compound; space group; case; theory; result
orthorhombic Ta2VC3; No. 71; (001)-oriented surface, 9.2 Å thick layer; PBE; DOS within ~0.2 eV of EF 0.540 states/eV per atom
trigonal TiSSe; No. 156; two-dimensional structure, 2 ML; optB88-vdW; DOS within ~0.2 eV of EF 0.238 states/eV per atom
orthorhombic MoReS4; No. 59; two-dimensional structure, 2 ML; PBE+D3(BJ); DOS within ~0.2 eV of EF 0.455 states/eV per atom
monoclinic Ni2Cu3; No. 12; (001)-oriented surface, 7.9 Å thick layer; r²SCAN; DOS within ~0.2 eV of EF 1.004 states/eV per atom
dhcp Al; -; (0001)-oriented surface, 16.5 Å thick layer; PBEsol; DOS within ~0.2 eV of EF 0.423 states/eV per atom
Ag2Ni3Sn2; Cm; (010) surface, 6.0 Å film; PBEsol; DOS within ~0.2 eV of EF 0.721 states/eV per atom
Ta2O5; -; (010)-oriented film, approximately 13 Å thick, with Se on the outermost O sites; LDA; DOS within ~0.2 eV of EF 0.396 states/eV per atom
anti-CdI2-type Ti2O; -; -; LDA; "DOS within ~0.2 eV of EF 0.357 states/eV per atom; Fermi-surface average of vF 3.653 10⁵ m/s"